ensemble Monte Carlo (on r2SCAN's valleys corrected by HSE06) predicts that Cu<sub>2</sub>AlBS<sub>4</sub> (I-4) has a 600 K electron velocity roll-off from the peak field E<sub>p</sub> to 2E_p of 16 %, a maximum of the electron velocity–field curve at 600 K of 0.785 10⁷ cm/s, a field required for 90% of maximum electron velocity at 600 K of 68 kV/cm, an electron drift mobility in the field direction from Monte Carlo simulation at 600 K of 140 cm2/V·s, an ensemble-averaged electron energy at a field of 100 kV/cm and a lattice temperature of 600 K of 0.193 eV and an average electron velocity over the first 50 nm at 100 kV/cm and 600 K of 0.81 10⁷ cm/s.
ensemble Monte Carlo (on r2SCAN's valleys corrected by HSE06) gives rubidium sodium titanium oxide (Rb<sub>2</sub>Na<sub>2</sub>TiO<sub>4</sub>) (I-42m) a 600 K electron velocity roll-off from the peak field E<sub>p</sub> to 2E_p of 28 %, a maximum of the electron velocity–field curve at 600 K of 1.024 10⁷ cm/s, a field required for 90% of maximum electron velocity at 600 K of 840 kV/cm, an electron drift mobility in the field direction from Monte Carlo simulation at 600 K of 11 cm2/V·s, an electron peak-velocity field at 600 K of 1100 kV/cm and an ensemble-averaged electron energy at a field of 100 kV/cm and a lattice temperature of 600 K of 0.081 eV.
ensemble Monte Carlo (on r2SCAN's valleys corrected by HSE06) gives Ga3AlP4 (I-42m) a 600 K electron velocity roll-off from the peak field E<sub>p</sub> to 2E_p of 12 %, a maximum of the electron velocity–field curve at 600 K of 0.697 10⁷ cm/s, a field required for 90% of maximum electron velocity at 600 K of 93 kV/cm, an electron drift mobility in the field direction from Monte Carlo simulation at 600 K of 110 cm2/V·s, an ensemble-averaged electron energy at a field of 100 kV/cm and a lattice temperature of 600 K of 0.158 eV and an average electron velocity over the first 50 nm at 100 kV/cm and 600 K of 0.66 10⁷ cm/s.
ensemble Monte Carlo (on r2SCAN's valleys corrected by HSE06) predicts that HgZnO2 (R-3m) (remark: with imaginary phonons left out) has a 600 K electron velocity roll-off from the peak field E<sub>p</sub> to 2E_p of 17 %, a maximum of the electron velocity–field curve at 600 K of 1.013 10⁷ cm/s, a field required for 90% of maximum electron velocity at 600 K of 130 kV/cm, an electron drift mobility in the field direction from Monte Carlo simulation at 600 K of 85 cm2/V·s, an ensemble-averaged electron energy at a field of 100 kV/cm and a lattice temperature of 600 K of 0.122 eV and an average electron velocity over the first 50 nm at 100 kV/cm and 600 K of 0.73 10⁷ cm/s.
ensemble Monte Carlo (on r2SCAN's valleys corrected by HSE06) predicts that zinc-blende AlP (F-43m) has a 600 K electron velocity roll-off from the peak field E<sub>p</sub> to 2E_p of 15 %, a maximum of the electron velocity–field curve at 600 K of 1.099 10⁷ cm/s, a field required for 90% of maximum electron velocity at 600 K of 120 kV/cm, an electron drift mobility in the field direction from Monte Carlo simulation at 600 K of 140 cm2/V·s, an ensemble-averaged electron energy at a field of 100 kV/cm and a lattice temperature of 600 K of 0.151 eV and an average electron velocity over the first 50 nm at 100 kV/cm and 600 K of 0.91 10⁷ cm/s.
ensemble Monte Carlo (on r2SCAN's valleys corrected by HSE06) gives InAl3P4 (P-43m) a 600 K electron velocity roll-off from the peak field E<sub>p</sub> to 2E_p of 18 %, a maximum of the electron velocity–field curve at 600 K of 0.908 10⁷ cm/s, a field required for 90% of maximum electron velocity at 600 K of 140 kV/cm, an electron drift mobility in the field direction from Monte Carlo simulation at 600 K of 91 cm2/V·s, an ensemble-averaged electron energy at a field of 100 kV/cm and a lattice temperature of 600 K of 0.127 eV and an average electron velocity over the first 50 nm at 100 kV/cm and 600 K of 0.66 10⁷ cm/s.
ensemble Monte Carlo (on r2SCAN's valleys corrected by HSE06) gives gallium aluminum phosphide (GaAl<sub>2</sub>P<sub>3</sub>) (Cc) a 600 K electron velocity roll-off from the peak field E<sub>p</sub> to 2E_p of 15 %, a maximum of the electron velocity–field curve at 600 K of 0.905 10⁷ cm/s, a field required for 90% of maximum electron velocity at 600 K of 100 kV/cm, an electron drift mobility in the field direction from Monte Carlo simulation at 600 K of 130 cm2/V·s, an ensemble-averaged electron energy at a field of 100 kV/cm and a lattice temperature of 600 K of 0.153 eV and an average electron velocity over the first 50 nm at 100 kV/cm and 600 K of 0.81 10⁷ cm/s.